[r2SCAN+rVV10] Cu₂O(100) with 5.6 bridging OH/nm² (model of native copper oxide), reaction O-H* + Ru(chd)(CO)3 → O-Ru(CO)3(chd·H)* (Ru(chd)(CO)3 = tricarbonyl(1,3-cyclohexadiene)ruthenium), cell footprint 1.43 nm²: Bader charge of the reacting O atom at the transition state = -1.08 e, Bader charge of the reacting H atom at the transition state = 0.26 e, Bader charge of the reacting Ru atom at the transition state = 0.95 e, Bader charge of the reacting C atom at the transition state = -0.16 e
[r2SCAN+rVV10] amorphous SiO2 with 4.1 OH per nm², reaction O-H* + Ru(PhEt)(Et-chd) → O-Ru(PhEt)(Et-chd·H)* (Ru(PhEt)(Et-chd) = (1-ethyl-1,4-cyclohexadiene)(ethylbenzene)ruthenium) at a full inhibitor layer of acetic acid (bound by AcOH + OH* → C2H3O2* + H2O; 3.4 per nm²), 1.45 nm² cell (remark: a spectator ligand has slipped on or left its metal; an unconfirmed saddle; one patch of a glass that a learned potential made; the slab has a lower form): Bader charge of the reacting O atom at the transition state = -1.49 e, Bader charge of the reacting H atom at the transition state = 0.35 e, Bader charge of the reacting Ru atom at the transition state = 0.86 e, Bader charge of the reacting C atom at the transition state = -0.23 e
[r2SCAN+rVV10] a-Al₂O₃ (7.2 OH/nm²), reaction [C4H11O3Si]* + Mo(CO)6 → [C4H11O3Si]Mo(CO)5* + CO at a full inhibitor layer of butyltrihydroxysilane (bound by Si(nBu)(OH)3 + OH* → SiC4H11O3* + H2O; 3.6 per nm²), less one molecule per cell,, cell footprint 1.11 nm² (remark: one patch of a glass that a learned potential made; the reference layer relaxed to a lower form; the slab has a lower form): Bader charge of the reacting O atom at the transition state = -1.49 e, Bader charge of the reacting Mo atom at the transition state = 1.43 e, Bader charge of the reacting C atom at the transition state = 1.17 e
[r2SCAN+rVV10] clean copper (111) surface, reaction phenol → OPh* + H* (by O-H scission), cell footprint 0.88 nm²: Bader charge of the reacting O atom at the transition state = -1.14 e, Bader charge of the reacting H atom at the transition state = 0.09 e
[r2SCAN+rVV10] a-Ta₂O₅ (4.7 OH/nm²), reaction [C5H13O2Si]* + Ru(tmm)(CO)3 → [C5H13O2Si]Ru(tmm)(CO)2* + CO (Ru(tmm)(CO)3 = tricarbonyl(trimethylenemethane)ruthenium) at a full inhibitor layer of trimethoxy(propyl)silane (bound by Si(nPr)(OMe)3 + H* → SiC5H13O2* + CH4O; 1.6 per nm²), cell footprint 1.27 nm² (remark: an unconfirmed saddle; one patch of a glass that a learned potential made; the slab has a lower form): Bader charge of the reacting O atom at the transition state = -1.39 e, Bader charge of the reacting Ru atom at the transition state = 0.86 e, Bader charge of the reacting C atom at the transition state = 1.14 e
[r2SCAN+rVV10] clean TiN(100), reaction [C4H9O3P]H* + MoO2Cl2 → [C4H9O3P]MoO2Cl* + HCl at a full inhibitor layer of butylphosphonic acid (bound by BuPO3H2 → PC4H10O3* + ½ H2; 5.6 per nm²), less one molecule per cell,, cell footprint 1.78 nm²: Bader charge of the reacting O atom at the transition state = -1.44 e, Bader charge of the reacting H atom at the transition state = 0.43 e, Bader charge of the reacting Mo atom at the transition state = 2.28 e, Bader charge of the reacting Cl atom at the transition state = -0.45 e
[r2SCAN+rVV10] clean molybdenum (110) surface, reaction [CH3O3S]* + MoO2Cl2 → Cl* + [CH3O3S]MoO2Cl* at a full inhibitor layer of methanesulfonic acid (bound by MeSO3H → CH3SO3* + ½ H2; 5.9 per nm²), cell footprint 1.54 nm²: Bader charge of the reacting O atom at the transition state = -1.38 e, Bader charge of the reacting Cl atom at the transition state = -0.60 e
[r2SCAN+rVV10] a-TiO₂ (4.1 OH/nm²), reaction Ru(tmm)(CO)3 → Ru(tmm)(CO)2* + CO (Ru(tmm)(CO)3 = tricarbonyl(trimethylenemethane)ruthenium) at a full inhibitor layer of aniline (bound by aniline + OH* → C6H6N* + H2O; 2.7 per nm²), less one molecule per cell,, cell footprint 1.46 nm² (remark: an unconfirmed saddle; one patch of a glass that a learned potential made): Bader charge of the reacting O atom at the transition state = -1.08 e, Bader charge of the reacting Ru atom at the transition state = 0.89 e, Bader charge of the reacting C atom at the transition state = 1.11 e
[r2SCAN+rVV10] a-HfO₂ (6.7 OH/nm²), reaction O-H* + HfCp(NMe2)3 → O-Hf(C5H5)(NMe2)2* + HNMe2 (HfCp(NMe2)3 = (cyclopentadienyl)tris(dimethylamido)hafnium) at a full inhibitor layer of butanethiol (bound by BuSH + OH* → C4H9S* + H2O; 3.3 per nm²), cell footprint 1.19 nm² (remark: one patch of a glass that a learned potential made): Bader charge of the reacting O atom at the transition state = -1.27 e, Bader charge of the reacting H atom at the transition state = 0.56 e, Bader charge of the reacting Hf atom at the transition state = 2.35 e, Bader charge of the reacting N atom at the transition state = -1.23 e
[r2SCAN+rVV10] β-Si3N4(0001) with 6.0 OH and 6.0 NH per nm², reaction O-H* + Ru(PhEt)(Et-chd) → O-Ru(Et-chd)(PhEt·H)* (Ru(PhEt)(Et-chd) = (1-ethyl-1,4-cyclohexadiene)(ethylbenzene)ruthenium), 1.50 nm² cell (remark: the slab has a lower form): Bader charge of the reacting O atom at the transition state = -1.57 e, Bader charge of the reacting H atom at the transition state = 0.20 e, Bader charge of the reacting Ru atom at the transition state = 0.72 e, Bader charge of the reacting C atom at the transition state = -0.09 e
[r2SCAN+rVV10] hydroxylated monoclinic ZrO2(-111), with 4.5 bridging OH per nm², reaction O-H* + Ru(tmm)(CO)3 → O-Ru(CO)3(tmm·H)* (Ru(tmm)(CO)3 = tricarbonyl(trimethylenemethane)ruthenium) at a full inhibitor layer of bis(dimethylamino)dimethylsilane (bound by SiMe2(NMe2)2 + H* → SiC4H12N* + C2H7N; 2.3 per nm²), less one molecule per cell,, 1.33 nm² cell: Bader charge of the reacting O atom at the transition state = -1.19 e, Bader charge of the reacting H atom at the transition state = 0.42 e, Bader charge of the reacting Ru atom at the transition state = 1.08 e, Bader charge of the reacting C atom at the transition state = -0.17 e
[r2SCAN+rVV10] a-WO₃ surface (4.1 OH nm⁻²) representing the native oxide of tungsten, reaction O-H* + Ru(EtCp)(NC4H4) → O-Ru(EtCp)* + pyrrole (Ru(EtCp)(NC4H4) = (ethylcyclopentadienyl)(pyrrolyl)ruthenium), cell footprint 1.46 nm² (remark: one patch of a glass that a learned potential made): Bader charge of the reacting O atom at the transition state = -0.94 e, Bader charge of the reacting H atom at the transition state = 0.54 e, Bader charge of the reacting Ru atom at the transition state = 0.77 e, Bader charge of the reacting N atom at the transition state = -1.30 e
[r2SCAN+rVV10] hydroxylated wurtzite ZnO(0001), with 5.6 bridging OH per nm², reaction O-H* + SiMe3(NMe2) → O-SiMe3* + HNMe2 (first ligand exchange), 1.08 nm² cell (remark: the polar slab has an unscreened field): Bader charge of the reacting O atom at the transition state = -1.46 e, Bader charge of the reacting H atom at the transition state = 0.61 e, Bader charge of the reacting Si atom at the transition state = 3.01 e, Bader charge of the reacting N atom at the transition state = -1.21 e
[r2SCAN+rVV10] native-oxide model for ruthenium consisting of a disordered RuO₂ layer on Ru(0001) with 3.8 OH per square nanometre, reaction O-H* + Hf(NMe2)4 → O-Hf(NMe2)3* + HNMe2 (Hf(NMe2)4 = tetrakis(dimethylamido)hafnium), cell footprint 1.57 nm² (remark: one patch of a glass that a learned potential made): Bader charge of the reacting O atom at the transition state = -0.95 e, Bader charge of the reacting H atom at the transition state = 0.39 e, Bader charge of the reacting Hf atom at the transition state = 2.59 e, Bader charge of the reacting N atom at the transition state = -1.12 e
[r2SCAN+rVV10] Ir(111) with 1.0×10¹⁴ O/cm² on its terrace, etch step *Ir + *O → IrO(g) (the Ir is an adatom, and takes O from the terrace), simulation cell with a 1.02 nm² cross-section parallel to the surface: Bader charge of the reacting O atom at the transition state = -0.81 e
[r2SCAN+rVV10] bare Ru(0001), reaction [C4H11O3P]* + Ru(dmbd)(CO)3 → [C4H11O3P]Ru(dmbd)(CO)2* + CO (Ru(dmbd)(CO)3 = tricarbonyl(2,3-dimethylbutadiene)ruthenium) at a full inhibitor layer of butylphosphonic acid (bound by BuPO3H2 → PC4H10O3* + ½ H2; 5.7 per nm²), less one molecule per cell,, 1.57 nm² cell (remark: a spectator ligand has slipped on or left its metal; the reference layer relaxed to a lower form): Bader charge of the reacting O atom at the transition state = -1.46 e, Bader charge of the reacting Ru atom at the transition state = 0.90 e, Bader charge of the reacting C atom at the transition state = 1.12 e
[r2SCAN+rVV10] fluorinated β-Ga2O3(010), with 2.9 terminal F and 8.7 bridging F per nm², etch step *GaF2 + HCl(g) → *GaF2-Cl + H (on 1 F) (HCl splitting its H-Cl bond), at a site with one Ga that starts bonded to F at 1.75, F at 1.99, O at 1.87, O at 1.87 and O at 2.05 Å, 1.37 nm² cell (remark: the path only exchanges a proton, and ends with the molecule whole; the surface is metastable, as it has a lower form; charges from the smooth valence density): Bader charge of the reacting O atom at the transition state = -1.30 e, Bader charge of the reacting Ga atom at the transition state = 2.01 e, Bader charge of the reacting Cl atom at the transition state = -0.48 e, Bader charge of the reacting H atom at the transition state = 0.54 e